DFT results

Ba2UO2Br2F4 [C2/m] | an independent-particle absorption spectrum (r²SCAN, shifted to HSE06's gap) | electronic permittivity by independent particles 3.08 | spread of the onset of absorption between polarisations 1.06 eV | calculated height of the onset of absorption above the band gap 1.36 eV
Lu4N3 [Pm-3m] | r2SCAN meta-GGA | width of the hyperbolic range of photon energy 0.00 eV | least plasma energy over polarisations 3.32 eV | plasmonic quality −ε1/ε2 at 633 nm 0.00